First-principles data

[DFT (PBE)] CoRuMo₂Si₂ (Pmmm, No. 47), biaxially strained by +2.4% in the (001) plane, cell otherwise fixed: electronic density of states near the Fermi level (within about 0.2 eV) = 0.699 states/eV per atom, strain energy per atom = 23.16 meV/atom, mean in-plane stress (negative in compression) = 9.416 GPa